Calculated properties

Mg2CuNiGe2, (010) film, about 12 Å thick ({001} on the underlying tetragonal axes), with In for the outermost Mg
functional: LDA
remark: doubtful
DOS near EF (about ±0.2 eV): 0.564 states/eV per atom

CeNbO4 (space group C2/c), (010) surface, 5.6 Å film
functional: PBEsol
DOS near EF (about ±0.2 eV): 1.399 states/eV per atom
near-EF spin polarization: 99.99 %
maximum local spin moment: 0.873 μ_B

Sc6Sn2O, (0001) film, about 10 Å thick (on the ordered crystal's own axes), with Al for the outermost Sc
functional: r2SCAN
DOS near EF (about ±0.2 eV): 0.691 states/eV per atom

SbSc5Se4 (space group Immm)
functional: r2SCAN
DOS near EF (about ±0.2 eV): 0.560 states/eV per atom